Simulation summary

formula & symmetry & case & functional & remark & result \\
\hline
intermediate in the gas-phase exchange of ligands between YCl3 and SiH2Cl2 to give YHCl2 and SiHCl3 & - & singlet, with both the reactant and the product bonds & ωB97M-V//ωB97X-D3(BJ) & not checked against measurements & enthalpy at 298 K relative to the separated reactants 38.6 kJ/mol \\
diamond-cubic Ge & Fd-3m & N on Ge's site next to Sn on Ge's site, at the measured lattice, charge +1, C3v symmetry & DFT-PBEsol & - & mean distance from N to 3 Ge neighbours (for the defect's N, 64-site cell, one k-point) 2.097 Å \\
TS3 (In(OH)2(H2O)-AsH2 + HF, In–As cleavage path, InAs cluster model, aq.) & - & 3 further explicit waters, etchant at 1 mol/L, a path on which the metal first binds the new group; at this point: In-As breaks & ωB97M-V/SMD//B3LYP-D4 & - & In-As Wiberg bond order (bond to the leaving group) 0.10 \\
gaseous NbO(NH2) & - & name: amidooxoniobium & binary-encounter-Bethe (BEB) theory on G0W0 levels//ωB97X-D3(BJ) & not checked against measurements & total electron-impact ionization cross section at 50 eV 9.92 Å²; total electron-impact ionization cross section at 70 eV 10.4 Å²; total electron-impact ionization cross section at 100 eV 10.1 Å²; total electron-impact ionization cross section at 200 eV 8.11 Å²; total electron-impact ionization cross section at 500 eV 4.83 Å²; total electron-impact ionization cross section at 1000 eV 2.95 Å² \\
substitutional Cu on an Ga site near the amorphous Al2O3/amorphous InGa3Zn2O8 interface & - & within a-InGa3Zn2O8, 0.4 Å beyond interface 1, first shell of 4 O & DFT-HSE06 & one site in one model; includes a wider rearrangement of the stack & effective correlation energy U (charge 0) 0.50 eV \\
zinc-blende GaSb & - & Si incorporated on the Sb sublattice adjacent to a H interstitial, charge 0, C3v symmetry, atom: the defect's H, with 1 Si and 1 Ga as neighbours & DFT-r2SCAN & - & on-site force constant (stiffest axis, with all other atoms held) 13.1 eV/Å²; on-site force constant (middle axis, with all other atoms held) 0.68 eV/Å²; on-site force constant (softest axis, with all other atoms held) 0.67 eV/Å²; harmonic zero-point energy with H less that with D 49 meV \\
HfSSe (Se-Hf-S from the bottom) on HfS2 bilayer in AbC BcA stacking & - & registry given bottom first, anions in caps, strained to a shared lattice constant a & r2SCAN+rVV10 & not checked against measurements & energy relative to AbC AbC stacking 20.22 meV per unit cell; interlayer spacing between the facing atomic planes 3.217 Å; electrostatic potential step (vacuum above minus below) 52.3 mV; interlayer shear mode of rigid layers 10.4 cm-1; interlayer breathing mode of rigid layers 28.6 cm-1; electron transfer from the lower layer to the upper -0.54 ×10¹² cm⁻² \\
amorphous In-Ga-Zn-O (In:Ga:Zn = 1:4:1) & - & O atom (bonded to 1 In, 1 Ga and 1 Zn at 1.80 to 2.20 Å), defect-free, melt-quenched sample 6 & HSE06 on r2SCAN geometries & such values missed their lab check; a learned potential made the glass & quadrupole coupling C_Q of ¹⁷O -4.11 MHz \\